compound  system  functional  remark  result
amorphous 5:1:6 indium-gallium-zinc oxide  In atom (neighbours O at 2.11, 2.18, 2.24, 2.25 and 2.29 Å; H at 1.87 Å; nearest metal In at 3.07 Å; 1.87 Å from the defect) at an O vacancy holding two H (charge +2; as one H on metal and a hydroxyl; the missing O was bonded to 3 In; nearest metals In at 2.0 Å, In at 2.3 Å, In at 2.6 Å, In at 2.9 Å and In at 3.3 Å)  HSE06 ΔSCF on r²SCAN geometries  not checked against measurements; a learned potential made the glass; without the cell's charged background, about 0.2 eV higher per unit of positive charge  core-level In 3d binding-energy shift (relative to its element's mean in the defect-free film) 0.11 eV
amorphous 10:1:1 indium-gallium-zinc oxide  In atom (with a share of the trapped electrons; neighbours O at 2.07, 2.13 and 2.13 Å; H at 2.34 Å; nearest metal In at 2.97 Å; 1.66 Å from the defect) at an O vacancy holding one H (charge -1; as H on metal; the missing O was bonded to 3 In and 1 Zn; nearest metals In at 1.7 Å, In at 2.0 Å, In at 2.3 Å, In at 3.5 Å and In at 3.9 Å)  r²SCAN ΔSCF  not checked against measurements; a learned potential made the glass; it may ionize in a larger cell; metals trap two of the electrons, and in HSE06 such forms are almost never as stable as charge +1; without the cell's charged background, about 0.2 eV higher per unit of positive charge  core-level In 3d binding-energy shift (relative to its element's mean in the defect-free film) -0.25 eV
reduced-density amorphous InGaZnO4 (ρ = 5.24 g cm⁻³)  In atom (with a share of the trapped electrons; neighbours O at 2.06, 2.21, 2.23, 2.31 and 2.33 Å; nearest metal In at 2.74 Å; 2.71 Å from the defect) at interstitial H (charge -1; as a hydroxyl; nearest metals Zn at 2.6 Å, In at 2.7 Å, In at 2.7 Å, Ga at 3.0 Å and Ga at 3.3 Å)  HSE06 ΔSCF on r²SCAN geometries  not checked against measurements; a learned potential made the glass; metals trap two of the electrons, and in HSE06 such forms are almost never as stable as charge +1; includes a lasting rearrangement of the glass; without the cell's charged background, about 0.2 eV higher per unit of positive charge  core-level In 3d binding-energy shift (relative to its element's mean in the defect-free film) -0.52 eV
amorphous 4:1:1 indium-gallium-zinc oxide  In atom (neighbours O at 2.15, 2.15, 2.16, 2.18, 2.20 and 2.25 Å; nearest metal Ga at 3.14 Å; 2.71 Å from the defect) at interstitial H (charge +1; as a hydroxyl; nearest metals Zn at 2.2 Å, Zn at 2.3 Å, In at 2.7 Å, In at 2.7 Å and In at 2.8 Å)  LAK ΔSCF on r²SCAN geometries  not checked against measurements; a learned potential made the glass; includes a lasting rearrangement of the glass; without the cell's charged background, about 0.2 eV higher per unit of positive charge  core-level In 3d binding-energy shift (relative to its element's mean in the defect-free film) 0.18 eV
amorphous 3:1:1 indium-gallium-zinc oxide  In atom (neighbours O at 2.07, 2.14, 2.15, 2.29 and 2.38 Å; H at 1.89 Å; nearest metal Zn at 2.93 Å; 1.89 Å from the defect) at interstitial H (charge -1; as H on metal; nearest metals In at 1.9 Å, In at 2.0 Å, In at 2.7 Å, Zn at 2.9 Å and In at 3.2 Å)  LAK ΔSCF on r²SCAN geometries  not checked against measurements; a learned potential made the glass; usually not the lowest form at this charge; includes a lasting rearrangement of the glass; without the cell's charged background, about 0.2 eV higher per unit of positive charge  core-level In 3d binding-energy shift (relative to its element's mean in the defect-free film) -0.16 eV
amorphous 2:1:1 indium-gallium-zinc oxide  In atom (with a share of the trapped electrons; neighbours O at 2.18, 2.27, 2.27, 2.30 and 2.37 Å; nearest metal In at 3.07 Å; 2.76 Å from the defect) at interstitial H (charge -1; as a hydroxyl; nearest metals Ga at 2.5 Å, Ga at 2.6 Å, In at 2.8 Å, Ga at 3.1 Å and Ga at 3.1 Å)  r²SCAN ΔSCF  not checked against measurements; a learned potential made the glass; it may ionize in a larger cell; metals trap two of the electrons, and in HSE06 such forms are almost never as stable as charge +1; includes a lasting rearrangement of the glass; without the cell's charged background, about 0.2 eV higher per unit of positive charge  core-level In 3d binding-energy shift (relative to its element's mean in the defect-free film) -0.35 eV
a-SiO2/a-InGaZnO4 stack (model 2)  In atom (bonded to 5 O at 2.02 to 2.34 Å; 3.7 Å from the defect's centre; 1.3 Å into the amorphous InGaZnO4 from the interface) at N on O's site with added H (charge +4; spin moment 2 μB; 2.6 Å into the amorphous InGaZnO4 from the interface) in a stack  HSE06 ΔSCF  atoms' shifts narrowly missed their lab check; one small model of the interface; the mean of any spin-split line; includes a wider rearrangement of the stack  core-level In 3d binding-energy shift (relative to the mean line inside the amorphous InGaZnO4 without the defect) 1.57 eV
amorphous 2:2:1 indium-gallium-zinc oxide  metal with a share of the trapped electrons at interstitial H (charge -1; with two electrons trapped on metals)  LAK ΔSCF on r²SCAN geometries  not checked against measurements; a learned potential made the glass; without the cell's charged background, about 0.2 eV higher per unit of positive charge; some sites may ionize in a larger cell; some sites aren't minima in HSE06; some sites include a lasting rearrangement of the glass; most sites are probably less stable than at charge +1  core-level In 3d binding-energy shift (relative to its element's mean in the defect-free film, mean over the 10 sites where it's bonded to 3 O) -0.28 eV; core-level In 3d binding-energy shift (relative to its element's mean in the defect-free film, mean over the 18 sites where it's bonded to 4 O) -0.42 eV; core-level In 3d binding-energy shift (relative to its element's mean in the defect-free film, mean over the 11 sites where it's bonded to 5 O) -0.50 eV; core-level Zn 2p binding-energy shift (relative to its element's mean in the defect-free film, mean over 6 sites where that is Zn) -0.27 eV; core-level Zn 2p binding-energy shift (relative to its element's mean in the defect-free film, lowest of 6 sites where that is Zn) -0.34 eV; core-level Zn 2p binding-energy shift (relative to its element's mean in the defect-free film, highest of 6 sites where that is Zn) -0.16 eV
non-crystalline In-Ga oxide of metal composition In:Ga = 1:2  In atom (with a share of the trapped electrons; neighbours O at 2.20, 2.20, 2.22 and 2.40 Å; nearest metal Ga at 2.91 Å; 1.76 Å from the defect) at an O vacancy (charge 0; the missing O was bonded to 1 In and 3 Ga; nearest metals In at 1.8 Å, Ga at 1.9 Å, Ga at 2.3 Å, Ga at 2.3 Å and Ga at 3.2 Å)  r²SCAN ΔSCF  not checked against measurements; a learned potential made the glass  core-level In 3d binding-energy shift (relative to its element's mean in the defect-free film) -0.22 eV
amorphous 5:1:3 indium-gallium-zinc oxide  In atom (neighbours O at 2.10, 2.23, 2.24, 2.30 and 2.35 Å; H at 1.85 Å; nearest metal In at 3.12 Å; 1.85 Å from the defect) at an O vacancy holding one H (charge +1; as H on metal; the missing O was bonded to 3 In and 1 Zn; nearest metals In at 2.0 Å, In at 2.4 Å, In at 2.5 Å, Zn at 2.9 Å and In at 3.4 Å)  HSE06 ΔSCF on r²SCAN geometries  not checked against measurements; a learned potential made the glass; the structure isn't a minimum in HSE06; without the cell's charged background, about 0.2 eV higher per unit of positive charge  core-level In 3d binding-energy shift (relative to its element's mean in the defect-free film) -0.08 eV
In2O3 in the amorphous state  In atom (with a share of the trapped electrons; neighbours O at 2.09, 2.14, 2.14 and 2.28 Å; nearest metal In at 3.08 Å; 1.81 Å from the defect) at an O vacancy holding one H (charge -1; as H on metal; the missing O was bonded to 3 In; nearest metals In at 1.8 Å, In at 1.9 Å, In at 2.2 Å, In at 3.5 Å and In at 3.5 Å)  r²SCAN ΔSCF  not checked against measurements; a learned potential made the glass; it may ionize in a larger cell; metals trap two of the electrons, and in HSE06 such forms are almost never as stable as charge +1; without the cell's charged background, about 0.2 eV higher per unit of positive charge  core-level In 3d binding-energy shift (relative to its element's mean in the defect-free film) -0.21 eV
all-amorphous Al2O3-on-In3GaZn2O8 stack  In atom (bonded to 5 O at 2.10 to 2.25 Å; 0.7 Å into the amorphous In3GaZn2O8 from the interface) in a stack  r²SCAN ΔSCF on HSE06 geometries  atoms' shifts narrowly missed their lab check; one small model of the interface  core-level In 3d binding-energy shift (relative to the mean line inside the amorphous In3GaZn2O8) 0.64 eV
HfO2 film on the In-terminated InP(001) substrate  In atom (bonded to 4 P at 2.54 to 2.55 Å; 6.5 Å into the InP from the interface) in a stack  r²SCAN ΔSCF on HSE06 geometries  atoms' shifts narrowly missed their lab check; one small model of the interface  core-level In 3d binding-energy shift (relative to the mean line inside the InP) 0.00 eV
amorphous In-Ga-Zn oxide (In:Ga:Zn = 1:1:2)  In atom (with a share of the trapped electrons; neighbours O at 2.17, 2.18 and 2.28 Å; nearest metal Zn at 2.75 Å; 3.66 Å from the defect) at interstitial H (charge -1; as a hydroxyl; nearest metals Zn at 2.5 Å, Zn at 2.5 Å, Zn at 2.6 Å, Ga at 2.7 Å and In at 2.8 Å)  LAK ΔSCF on r²SCAN geometries  not checked against measurements; a learned potential made the glass; metals trap two of the electrons, and in HSE06 such forms are almost never as stable as charge +1; includes a lasting rearrangement of the glass; without the cell's charged background, about 0.2 eV higher per unit of positive charge  core-level In 3d binding-energy shift (relative to its element's mean in the defect-free film) 0.00 eV
amorphous 1:3:2 indium-gallium-zinc oxide  In atom (with a share of the trapped electrons; neighbours O at 2.23, 2.36 and 2.37 Å; nearest metal Ga at 3.01 Å; 3.85 Å from the defect) at interstitial H (charge -1; as a hydroxyl; nearest metals Ga at 2.4 Å, Ga at 2.5 Å, Ga at 2.5 Å, Ga at 2.7 Å and In at 3.3 Å)  LAK ΔSCF on r²SCAN geometries  not checked against measurements; a learned potential made the glass; it may ionize in a larger cell; metals trap two of the electrons, and in HSE06 such forms are almost never as stable as charge +1; without the cell's charged background, about 0.2 eV higher per unit of positive charge  core-level In 3d binding-energy shift (relative to its element's mean in the defect-free film) -0.76 eV
non-crystalline In-Zn oxide of metal composition In:Zn = 5:1  In atom (with a share of the trapped electrons; neighbours O at 2.15, 2.17, 2.24, 2.24 and 2.62 Å; nearest metal In at 2.76 Å; 2.96 Å from the defect) at interstitial H (charge -1; as a hydroxyl; nearest metals In at 2.5 Å, In at 2.6 Å, In at 2.6 Å, In at 2.7 Å and In at 3.0 Å)  LAK ΔSCF on r²SCAN geometries  not checked against measurements; a learned potential made the glass; it may ionize in a larger cell; metals trap two of the electrons, and in HSE06 such forms are almost never as stable as charge +1; includes a lasting rearrangement of the glass; without the cell's charged background, about 0.2 eV higher per unit of positive charge  core-level In 3d binding-energy shift (relative to its element's mean in the defect-free film) -0.31 eV
amorphous 3:1:2 indium-gallium-zinc oxide  In atom (with a share of the trapped electrons; neighbours O at 2.12, 2.15, 2.27 and 2.39 Å; nearest metal In at 2.96 Å; 1.67 Å from the defect) at an O vacancy (charge 0; the missing O was bonded to 2 In and 1 Ga; nearest metals In at 1.7 Å, In at 1.9 Å, Ga at 2.3 Å, In at 3.3 Å and In at 3.7 Å)  r²SCAN ΔSCF  not checked against measurements; a learned potential made the glass; it may ionize in a larger cell  core-level In 3d binding-energy shift (relative to its element's mean in the defect-free film) -0.63 eV
amorphous 2:1:2 indium-gallium-zinc oxide  In atom (with a share of the trapped electrons; neighbours O at 2.14, 2.28 and 2.50 Å; nearest metal Zn at 2.94 Å; 2.51 Å from the defect) at an O vacancy holding one H (charge -1; as H on metal; the missing O was bonded to 1 In, 1 Ga and 1 Zn; nearest metals Ga at 1.8 Å, Zn at 2.0 Å, In at 2.5 Å, Zn at 3.0 Å and Zn at 3.3 Å)  LAK ΔSCF on r²SCAN geometries  not checked against measurements; a learned potential made the glass; it may ionize in a larger cell; metals trap two of the electrons, and in HSE06 such forms are almost never as stable as charge +1; includes a lasting rearrangement of the glass; without the cell's charged background, about 0.2 eV higher per unit of positive charge  core-level In 3d binding-energy shift (relative to its element's mean in the defect-free film) -0.60 eV
non-crystalline In-Ga oxide of metal composition In:Ga = 2:1  In atom (neighbours O at 2.10, 2.12, 2.13 and 2.23 Å; H at 1.79 Å; nearest metal In at 3.27 Å; 1.79 Å from the defect) at an O vacancy holding one H (charge -1; as H on metal; the missing O was bonded to 2 In and 1 Ga; nearest metals In at 1.8 Å, In at 2.2 Å, Ga at 2.9 Å, Ga at 3.2 Å and Ga at 3.2 Å)  LAK ΔSCF on r²SCAN geometries  not checked against measurements; a learned potential made the glass; it may ionize in a larger cell; metals trap two of the electrons, and in HSE06 such forms are almost never as stable as charge +1; without the cell's charged background, about 0.2 eV higher per unit of positive charge  core-level In 3d binding-energy shift (relative to its element's mean in the defect-free film) 0.14 eV
amorphous In-Ga-Zn oxide (In:Ga:Zn = 1:1:4)  In atom (neighbours O at 2.11, 2.14, 2.20 and 2.28 Å; H at 1.80 Å; nearest metal Zn at 3.19 Å; 1.76 Å from the defect) at an O vacancy holding one H (charge +1; as H on metal; the missing O was bonded to 1 In, 1 Ga and 1 Zn; nearest metals In at 1.8 Å, Zn at 2.5 Å, Ga at 2.6 Å, In at 3.2 Å and Zn at 3.4 Å)  HSE06 ΔSCF on r²SCAN geometries  not checked against measurements; a learned potential made the glass; without the cell's charged background, about 0.2 eV higher per unit of positive charge  core-level In 3d binding-energy shift (relative to its element's mean in the defect-free film) 0.15 eV
non-crystalline In-Ga oxide of metal composition In:Ga = 3:1  In atom (with a share of the trapped electrons; neighbours O at 2.07, 2.22, 2.23 and 2.34 Å; H at 1.70 Å; nearest metal Ga at 2.88 Å; 1.7 Å from the defect) at an O vacancy holding one H (charge -1; as H on metal; the missing O was bonded to 4 In; nearest metals Ga at 1.6 Å, In at 2.2 Å, In at 2.3 Å, In at 2.6 Å and In at 3.7 Å)  LAK ΔSCF on r²SCAN geometries  not checked against measurements; a learned potential made the glass; it may ionize in a larger cell; metals trap two of the electrons, and in HSE06 such forms are almost never as stable as charge +1; without the cell's charged background, about 0.2 eV higher per unit of positive charge  core-level In 3d binding-energy shift (relative to its element's mean in the defect-free film) 0.23 eV
amorphous In-Zn oxide (In:Zn = 1:1)  In atom (neighbours O at 2.13, 2.16, 2.27 and 2.28 Å; H at 1.79 Å; nearest metal Zn at 3.11 Å; 1.79 Å from the defect) at an O vacancy holding one H (charge +1; as H on metal; the missing O was bonded to 2 In and 1 Zn; nearest metals In at 2.0 Å, Zn at 2.1 Å, In at 2.2 Å, In at 3.1 Å and Zn at 3.7 Å)  LAK ΔSCF on r²SCAN geometries  not checked against measurements; a learned potential made the glass; without the cell's charged background, about 0.2 eV higher per unit of positive charge  core-level In 3d binding-energy shift (relative to its element's mean in the defect-free film) 0.65 eV
amorphous 1:3:6 indium-gallium-zinc oxide  In atom (with a share of the trapped electrons; neighbours O at 2.13, 2.14, 2.17 and 2.52 Å; nearest metal Ga at 2.73 Å; 2.66 Å from the defect) at interstitial H (charge -1; as a hydroxyl; nearest metals Ga at 2.4 Å, Zn at 2.6 Å, In at 2.7 Å, In at 2.7 Å and Zn at 3.0 Å)  r²SCAN ΔSCF  not checked against measurements; a learned potential made the glass; metals trap two of the electrons, and in HSE06 such forms are almost never as stable as charge +1; without the cell's charged background, about 0.2 eV higher per unit of positive charge  core-level In 3d binding-energy shift (relative to its element's mean in the defect-free film) -0.31 eV
all-amorphous Al2O3-on-InGaZnO4 stack  In atom (bonded to 3 O at 2.11 to 2.31 Å and 1 Al at 2.87 Å; 2.0 Å from the defect's centre; 0.9 Å into the amorphous InGaZnO4 from the interface) at an O vacancy (charge 0; 0.4 Å into the amorphous Al2O3 from the interface) in a stack  HSE06 ΔSCF  atoms' shifts narrowly missed their lab check; one small model of the interface; includes a wider rearrangement of the stack  core-level In 3d binding-energy shift (relative to the same atom without the defect) -0.92 eV
amorphous In-Zn oxide (In:Zn = 1:2)  In atom (with a share of the trapped electrons; neighbours O at 2.17, 2.20, 2.34 and 2.45 Å; nearest metal Zn at 2.68 Å; 2.53 Å from the defect) at interstitial H (charge -1; as a hydroxyl; nearest metals Zn at 2.5 Å, Zn at 2.5 Å, In at 2.5 Å, Zn at 2.6 Å and Zn at 2.8 Å)  HSE06 ΔSCF on r²SCAN geometries  not checked against measurements; a learned potential made the glass; metals trap two of the electrons, and in HSE06 such forms are almost never as stable as charge +1; without the cell's charged background, about 0.2 eV higher per unit of positive charge  core-level In 3d binding-energy shift (relative to its element's mean in the defect-free film) 0.01 eV
amorphous 4:2:3 indium-gallium-zinc oxide  In atom (with a share of the trapped electrons; neighbours O at 2.10, 2.11 and 2.16 Å; nearest metal Zn at 2.65 Å; 2.86 Å from the defect) at interstitial H (charge -1; as a hydroxyl; nearest metals In at 2.6 Å, In at 2.8 Å, Zn at 2.8 Å, In at 2.9 Å and Zn at 3.0 Å)  HSE06 ΔSCF on r²SCAN geometries  not checked against measurements; a learned potential made the glass; it may ionize in a larger cell; metals trap two of the electrons, and in HSE06 such forms are almost never as stable as charge +1; without the cell's charged background, about 0.2 eV higher per unit of positive charge  core-level In 3d binding-energy shift (relative to its element's mean in the defect-free film) -0.90 eV
non-crystalline In-Ga oxide of metal composition In:Ga = 1:1  In atom (neighbours O at 2.10, 2.16, 2.20, 2.22 and 2.57 Å; H at 1.91 Å; nearest metal In at 3.22 Å; 1.91 Å from the defect) at an O vacancy holding one H (charge +1; as H on metal; the missing O was bonded to 4 In; nearest metals In at 2.2 Å, In at 2.3 Å, In at 2.4 Å, In at 2.5 Å and In at 3.7 Å)  HSE06 ΔSCF on r²SCAN geometries  not checked against measurements; a learned potential made the glass; without the cell's charged background, about 0.2 eV higher per unit of positive charge  core-level In 3d binding-energy shift (relative to its element's mean in the defect-free film) 0.07 eV